DFT results

formula	space group	case	functional	remark	result	measured
Sr₅Cu₆O₈ (310)	#229	-	r2SCAN meta-GGA	may be polar	surface energy 0.82 J/m2	-
ReNi₂₃Si₈	#123	-	r2SCAN meta-GGA	-	volume 10.6 Å³/atom	-
GeIrO₄	#10	-	r2SCAN meta-GGA	-	formation energy -1.15 eV/atom	-
KSc₂Sb₂	#139	-	r2SCAN+rVV10	-	formation energy -0.81 eV/atom	-
EuHg₇Zn₈Se₈S₈	#160	-	HSEsol	-	formation energy -0.67 eV/atom	-
Mg2RhCu3	R-3m	(0001) surface	r2SCAN meta-GGA	-	adsorption energy of whole CH4 in r2SCAN -0.10 eV	-
Mn₂Co₃Ge	#65	-	r2SCAN meta-GGA	-	formation energy -0.18 eV/atom	-
YCu₂ScTe₄	#10	no spin	HSEsol	-	calculated band gap 0.73 eV	-
Tl₄SrTe₃	#140	-	HSE06 hybrid DFT	-	calculated band gap 0.60 eV	-
Os₄SeS₇	#146	-	r2SCAN meta-GGA	-	net magnetic moment 0.00 μB/atom	-
T′-La2PdO4	I4/mmm	-	r2SCAN meta-GGA	-	density 7.16 g/cm³; energy above competing phases 41 meV/atom; cohesive energy 6.14 eV/atom	density 7.177 g/cm³ (powder, X-ray)
BiIn2O3F3	Pbcm	-	r2SCAN+rVV10	-	net magnetic moment 0.00 μB/atom	-
Ti₂Al₂N (0001)	#164	-	r2SCAN meta-GGA	-	work function 4.07 eV	-
VW₈O₂₅	#2	-	r2SCAN meta-GGA	the magnetic order is undecided	largest atomic moment 0.64 μB; magnetisation 0.01 T; size of the spin polarisation at Fermi level 40 %; lead of parallel spins over the best other order 0.0 meV per magnetic atom	-
Cs₃InO₃ (001)	#64	-	r2SCAN meta-GGA	-	adsorption energy of whole H2 in r2SCAN -0.14 eV	-
Li₂MgHfZrN₄	#11	-	HSE06 hybrid DFT	-	calculated least direct gap 2.54 eV; calculated band gap with spin-orbit coupling 2.42 eV	-
Ca₃Sc₈Ga₃S₁₆	#166	-	r2SCAN+rVV10	-	formation energy -1.94 eV/atom	-
MoSb2S	P-1	(001) surface, slab: large	r2SCAN meta-GGA	-	adsorption energy of H by r2SCAN -0.08 eV; adsorption energy of OH by r2SCAN -0.15 eV; adsorption energy of H less that of OH by r2SCAN 0.07 eV	-
9R-SiC	-	-	r2SCAN, averaged at 300 K, over all directions	-	mean hole mass 1.07 mₑ	SiC (α, hexagonal, P63mc): hole mass 1 m_e
Rh₂PdGa₄	#123	-	BEEF-vdW	-	density 8.71 g/cm³; states at Fermi level 0.59 per eV per atom	-
GeMoO4	P2/c	-	r2SCAN+U	-	bulk modulus 248 GPa	-
ZrIr3B4	P63/m	(20-21) surface, slab: large	RPBE	-	adsorption energy of H by RPBE -0.36 eV; adsorption energy of S by RPBE -1.72 eV; adsorption energy of H less that of S by RPBE 1.36 eV	-
HgIn₂SnS₆ (211)	#141	-	r2SCAN+rVV10	-	surface energy 0.50 J/m2	-
AgTa₄S₈	#186	-	r2SCAN meta-GGA	-	volume 21.4 Å³/atom	-